{"compound": "nickel titanium oxide (NiTi2O6)", "space_group": "P42/mnm", "method": "r2SCAN+U", "net spin moment [μB/atom]": 0.00}
{"compound": "La2Zr2O5SeS", "space_group": "I4mm", "method": "r²SCAN", "heat of formation [eV/atom]": -3.37}